| compound | system | theory | remark | ε_vert(+2 → +1) − E_VBM of 4H-SiC [eV] | reorganization energy in the final charge state, q = +2 → +1 [eV] | configuration coordinate displacement ΔQ for the +2/+1 transition [amu^½ Å] |
|---|---|---|---|---|---|---|
| interstitial C close to the interfaces between SiO2 and both polar basal faces of 4H-SiC (model 3) | 4.9 Å into the amorphous SiO2 from interface 1, the Si face, (0001), of 4H-SiC against SiO2, bonded to 1 O + 1 Si at charge +2, bonded to 1 O + 2 Si at charge -1 | HSE06 | one site in one model; a metastable level; includes a wider rearrangement of the stack; the defect moves or rebonds away from this site; not converged with the cell's size; its depth differs with its charge; this method missed its lab check; includes rebonding | 2.71 | 2.13 | 21.7 |